Simulation summary

LiF(100), reaction Li* + F* + H2(g) → Li vacancy + LiH(g) + HF(g) at a top Li atom (originally bonded to 5 F), 1.18 nm² cell by ωB97M-V//r²SCAN+rVV10 (remark: r2SCAN+rVV10 missed its lab check on which materials etch) -> overall reaction energy per removed atom 6.09 eV
Ti(NH)Cl* dissociation to Ti(NH)* + Cl* on the TiN(100) surface exposing both N and Ti by rev-vdW-DF2 -> d(Ti–Cl) at the transition state for the bond being cleaved 3.84 Å, magnitude of the TS imaginary frequency with the slab atoms held fixed 61 cm^-1, Bader charge on the adsorbate in the transition state (net) -0.55 e, zero-point energy correction to the forward activation energy -0.03 eV